Calculated properties

A Zn atom (neighbours O at 1.91, 1.94, 1.97 and 2.05 Å; nearest metal Zn at 3.20 Å; 2.34 Å from the defect) at interstitial H (charge 0; as H on metal; nearest metals Zn at 1.7 Å, Ga at 2.0 Å, Zn at 2.3 Å, Ga at 2.5 Å and Ga at 3.4 Å) in amorphous mixed oxide of indium, gallium and zinc in the atomic proportions 1:1:2 was studied in r²SCAN (remark: a learned potential made the glass; the structure isn't a minimum in HSE06; this form is never the stable one in HSE06), where its atomic s spin population ρ_s in the PAW sphere equals -0.003 electrons, its spin-up minus spin-down p occupancy of the atom's PAW sphere equals -0.003 electrons and its local d spin magnetization in the PAW sphere equals 0.002 electrons.

Within LAK on r²SCAN geometries, a Zn atom (neighbours O at 1.90, 1.99 and 2.05 Å; nearest metal Zn at 2.66 Å; 2.17 Å from the defect) with the most spin in its sphere at an O vacancy (charge +1; the missing O was bonded to 1 In and 3 Zn; nearest metals Zn at 2.0 Å, Zn at 2.2 Å, In at 2.4 Å, Zn at 2.8 Å and Zn at 3.4 Å) in amorphous In-Zn oxide (In:Zn = 1:3) (remark: a learned potential made the glass; it may ionize in a larger cell; this form is never the stable one in HSE06) is found to have an atomic s spin population ρ_s in the PAW sphere of 0.073 electrons, a spin-up minus spin-down p occupancy of the atom's PAW sphere of 0.059 electrons and a local d spin magnetization in the PAW sphere of -0.008 electrons.

An O atom (neighbours Ga at 1.80 Å (which has 3 O), Zn at 1.97 Å (4 O), In at 2.12 Å (6 O); 2.76 Å from the defect) at an O vacancy holding one H (charge 0; as H on metal; the missing O was bonded to 2 In, 1 Ga and 1 Zn; nearest metals Zn at 2.1 Å, In at 2.2 Å, In at 2.2 Å, Ga at 2.2 Å and Zn at 3.4 Å) in amorphous mixed oxide of indium, gallium and zinc in the atomic proportions 2:1:3 was studied in r²SCAN (remark: a learned potential made the glass; this form is never the stable one in HSE06), where its atomic s spin population ρ_s in the PAW sphere equals 0.001 electrons and its spin-up minus spin-down p occupancy of the atom's PAW sphere equals 0.044 electrons.

Within LAK on r²SCAN geometries, an O atom (neighbours Ga at 1.85 Å (which has 4 O), Ga at 1.92 Å (3 O), Ga at 1.92 Å (5 O); 3.23 Å from the defect) at an O vacancy (charge +1; the missing O was bonded to 2 Ga; nearest metals Ga at 1.7 Å, Ga at 1.9 Å, Ga at 3.0 Å, Ga at 3.5 Å and Ga at 3.6 Å) in amorphous-phase Ga2O3 (remark: a learned potential made the glass; this form is never the stable one in HSE06) is found to have an atomic s spin population ρ_s in the PAW sphere of 0.008 electrons and a spin-up minus spin-down p occupancy of the atom's PAW sphere of 0.062 electrons.

An H atom (neighbours Zn at 2.08 Å (which has 3 O); nearest O at 2.37 and 2.62 Å; H at 0.764 Å) at an O vacancy holding two H (charge +1; as H2; the missing O was bonded to 2 Ga and 2 Zn; nearest metals Ga at 1.9 Å, Zn at 2.4 Å, Zn at 3.0 Å, Zn at 3.0 Å and Ga at 3.1 Å) in amorphous gallium-zinc oxide (1:1 Ga:Zn) was studied in HSE06 on r²SCAN geometries (remark: a learned potential made the glass; this form is never the stable one in HSE06), where its atomic s spin population ρ_s in the PAW sphere equals 0.013 electrons.

Within r²SCAN, an In atom (neighbours O at 2.08, 2.10, 2.13 and 2.20 Å; nearest metal Ga at 3.16 Å; 2.15 Å from the defect) at an O vacancy (charge +1; the missing O was bonded to 1 In and 2 Ga; nearest metals Ga at 1.7 Å, In at 2.1 Å, Ga at 2.5 Å, In at 3.1 Å and Ga at 3.6 Å) in amorphous indium-gallium oxide (1:2 In:Ga) (remark: a learned potential made the glass; this form is never the stable one in HSE06) is found to have an atomic s spin population ρ_s in the PAW sphere of 0.047 electrons, a spin-up minus spin-down p occupancy of the atom's PAW sphere of 0.043 electrons and a local d spin magnetization in the PAW sphere of 0.010 electrons.

A Ga atom (neighbours O at 1.88, 1.90, 1.90, 1.99 and 2.07 Å; nearest metal Ga at 2.91 Å; 3.92 Å from the defect) at an O vacancy (charge +1; the missing O was bonded to 3 Ga; nearest metals Ga at 1.5 Å, Ga at 1.9 Å, Ga at 2.1 Å, Ga at 3.2 Å and Ga at 3.5 Å) in amorphous indium-gallium oxide (1:5 In:Ga) was studied in r²SCAN (remark: a learned potential made the glass; this form is never the stable one in HSE06), where its atomic s spin population ρ_s in the PAW sphere equals 0.002 electrons, its spin-up minus spin-down p occupancy of the atom's PAW sphere equals 0.002 electrons and its local d spin magnetization in the PAW sphere equals 0.001 electrons.

An O atom (neighbours Ga at 1.84 Å (which has 4 O), Ga at 1.87 Å (4 O), Ga at 2.13 Å (4 O); 4.8 Å from the defect) at an O vacancy holding one H (charge 0; as H on metal; the missing O was bonded to 3 Ga; nearest metals Ga at 1.5 Å, Ga at 2.0 Å, Ga at 2.7 Å, Zn at 2.8 Å and Zn at 3.4 Å) in amorphous Ga-Zn oxide (Ga:Zn = 2:1) was studied in HSE06 on r²SCAN geometries (remark: a learned potential made the glass; this form is never the stable one in HSE06), where its atomic s spin population ρ_s in the PAW sphere equals 0.018 electrons and its spin-up minus spin-down p occupancy of the atom's PAW sphere equals 0.059 electrons.

An In atom (neighbours O at 2.06, 2.08, 2.15, 2.18 and 2.40 Å; nearest metal Zn at 3.03 Å; 3.04 Å from the defect) at interstitial H (charge 0; as H on metal; nearest metals Zn at 2.2 Å, In at 2.5 Å, In at 2.6 Å, In at 2.9 Å and Zn at 3.0 Å) in amorphous indium-zinc oxide (1:2 In:Zn) was studied in HSE06 on r²SCAN geometries (remark: a learned potential made the glass; the structure isn't a minimum in HSE06; this form is never the stable one in HSE06), where its atomic s spin population ρ_s in the PAW sphere equals -0.001 electrons, its spin-up minus spin-down p occupancy of the atom's PAW sphere equals -0.001 electrons and its local d spin magnetization in the PAW sphere equals 0.000 electrons.

Within r²SCAN, an H atom (neighbours Ga at 1.56 Å (which has 4 O); nearest O at 2.82 and 2.83 Å) at an O vacancy holding one H (charge 0; as H on metal; the missing O was bonded to 2 Ga and 1 Zn; nearest metals Ga at 1.9 Å, Zn at 2.5 Å, Ga at 2.9 Å, Ga at 3.0 Å and In at 3.6 Å) in amorphous InGaZnO4 (remark: a learned potential made the glass; this form is never the stable one in HSE06) is found to have an atomic s spin population ρ_s in the PAW sphere of 0.001 electrons.

Within LAK on r²SCAN geometries, an O atom (neighbours Zn at 1.93 Å (which has 3 O), Zn at 1.94 Å (4 O), Zn at 1.98 Å (4 O), Zn at 2.00 Å (5 O); H at 2.22 Å; 2.22 Å from the defect) at an O vacancy holding two H (charge +1; as two H on metals; the missing O was bonded to 1 In and 3 Zn; nearest metals Zn at 1.8 Å, Zn at 1.9 Å, Zn at 2.1 Å, In at 2.6 Å and Ga at 3.2 Å) in amorphous mixed oxide of indium, gallium and zinc in the atomic proportions 1:1:4 (remark: a learned potential made the glass; this form is never the stable one in HSE06) is found to have an atomic s spin population ρ_s in the PAW sphere of 0.006 electrons and a spin-up minus spin-down p occupancy of the atom's PAW sphere of 0.156 electrons.

An O atom (neighbours Zn at 1.90 Å (which has 4 O), Zn at 2.00 Å (3 O), Zn at 2.02 Å (5 O), In at 2.09 Å (6 O); 3.14 Å from the defect) at an O vacancy (charge +1; the missing O was bonded to 4 Zn; nearest metals Zn at 1.8 Å, Zn at 2.1 Å, Zn at 2.7 Å, Zn at 2.8 Å and Ga at 3.5 Å) in amorphous mixed oxide of indium, gallium and zinc in the atomic proportions 1:3:6 was studied in HSE06 on r²SCAN geometries (remark: a learned potential made the glass; this form is never the stable one in HSE06), where its atomic s spin population ρ_s in the PAW sphere equals 0.005 electrons and its spin-up minus spin-down p occupancy of the atom's PAW sphere equals 0.038 electrons.